First-principles data

SOGGA gives LaMg2Lu (space group Fm-3m) a density of states within about 0.2 eV of the Fermi level of 1.022 states/eV per atom and a mean Fermi velocity of 3.236 10⁵ m/s.

LDA predicts that Ta4HfC3N (space group Cm) (-0.5% [100] uniaxial strain) has a density of states within about 0.2 eV of the Fermi level of 0.429 states/eV per atom.

r²SCAN gives Ni4Ti3 (space group I4/mmm) (constrained to the Ti3Pd4 lattice) a density of states within about 0.2 eV of the Fermi level of 0.875 states/eV per atom, a shear modulus (Hill average) of 34.35 GPa, a Young's modulus (Hill average) of 59.62 GPa, an elastic constant C11 of 78.68 GPa, an elastic constant C12 of 28.48 GPa and an elastic constant C13 of -13.04 GPa.

HSE06 predicts that ZnAlAg2Pd4 (space group P4/mmm) has a density of states within about 0.2 eV of the Fermi level of 0.210 states/eV per atom, a shear modulus (Hill average) of 55.69 GPa, a Young's modulus (Hill average) of 146.6 GPa, an elastic constant C11 of 193.4 GPa, an elastic constant C12 of 98.96 GPa and an elastic constant C13 of 109.8 GPa.

r2SCAN+rVV10 gives SnTe2 (space group P63mc) (biaxial ε∥ = -2%, (0001) plane) a density of states within about 0.2 eV of the Fermi level of 0.362 states/eV per atom, an energy relative to the unstrained cell of 5.019 meV/atom and a mean in-plane stress, positive in tension of -1.201 GPa.

LDA gives Rh6FeTa (space group P4/mmm) a density of states within about 0.2 eV of the Fermi level of 0.758 states/eV per atom, a spin polarisation near the Fermi level of 18.00 % and a largest spin moment on one atom of 2.847 μB.

PBEsol predicts that SnFe3 (space group P63/mmc) (biaxial ε∥ = +1%, (10-10) plane) has a density of states within about 0.2 eV of the Fermi level of 0.648 states/eV per atom, a spin polarisation near the Fermi level of -7.74 %, a largest spin moment on one atom of 2.268 μB, an energy relative to the unstrained cell of 2.169 meV/atom and a mean in-plane stress, positive in tension of 2.608 GPa. Experiment gives unstrained SnFe3 (D0_19, P63/mmc) an ordered moment of 2.27 μB (for Fe, 77 K).

HSE06 predicts that Ir4MnLa2As3 (space group P-4m2) (remark: not the ground state) has a density of states within about 0.2 eV of the Fermi level of 0.308 states/eV per atom, a spin polarisation near the Fermi level of -13.34 % and a largest spin moment on one atom of 3.880 μB.

MN12-L predicts that LaPdGa2Si (space group I4mm) has a density of states within about 0.2 eV of the Fermi level of 0.335 states/eV per atom.

PBEsol gives PdRhAs (space group P-62m) (+2% [0001] uniaxial strain) a density of states within about 0.2 eV of the Fermi level of 0.280 states/eV per atom, an energy relative to the unstrained cell of 2.002 meV/atom and a uniaxial stress, positive in tension of 2.429 GPa.

PBEsol predicts that CrRb3Te4 (space group I-43m) (biaxial ε∥ = -1.5%, (001) plane) has a density of states within about 0.2 eV of the Fermi level of 0.513 states/eV per atom, a spin polarisation near the Fermi level of 99.79 %, a largest spin moment on one atom of 1.410 μB, an energy relative to the unstrained cell of 1.643 meV/atom and a mean in-plane stress, positive in tension of -0.458 GPa.

MS1 gives Co2Cu2Al3 (space group C2/m) a density of states within about 0.2 eV of the Fermi level of 0.473 states/eV per atom.

PBEsol predicts that inverse Heusler Ti2FeGa (space group F-43m) (+1.2% uniaxial strain along [111]) has a density of states within about 0.2 eV of the Fermi level of 1.635 states/eV per atom, a mean Fermi velocity of 1.517 10⁵ m/s, an energy relative to the unstrained cell of 0.741 meV/atom and a uniaxial stress, positive in tension of 1.675 GPa.

r2SCAN+rVV10 gives CuTa4 (space group I4/m) a density of states within about 0.2 eV of the Fermi level of 1.022 states/eV per atom.

optPBE-vdW gives W7Hf2 (space group P-3m1) a density of states within about 0.2 eV of the Fermi level of 0.708 states/eV per atom.

HSE12s predicts that NbMo5N3 (space group P3m1) has a density of states within about 0.2 eV of the Fermi level of 0.371 states/eV per atom.